Simulation summary

According to LAK, Al on W's site in a stack of orthorhombic Hf0.5Zr0.5O2 between W(001) electrodes with 6.0 more O per nm² (at interface 1, in the electrode monolayer next to the oxide, with 2 O–defect and 6 W–defect bonds, 7.5×10¹³ cm⁻²) (remark: one site in one model) has an atoms-in-molecules (AIM) net charge on the aluminum atom of 2.21 e.